Computed values

Compound & System & Method & Remark & Log10 of the uptake rate on TiN(100) over that on SiO2 (150 °C) & Log10 of the uptake rate on TiN(100) over that on SiO2 (250 °C) \\
\hline
adsorbate-free TiN(100) paired with non-crystalline SiO$_{2}$ bearing 4.1 OH per square nanometre & initial uptake of TiCl4 after the inhibitor bis(dimethylamino)dimethylsilane (100 Pa; a layer with a one-molecule gap in each cell wherever it stays), precursor at 10 Pa & transition-state theory on rev-vdW-DF2//r²SCAN+rVV10 (no better than guessing on published processes) & this method missed its lab check on sticking probabilities; first steps on ideal surfaces, not a film's selectivity; one patch of a glass that a learned potential made; the slab has a lower form; this approach missed its lab check on selectivity; uptake on SiO2 may be too high; uptake on TiN(100) may be too high & 6.0 & 5.6 \\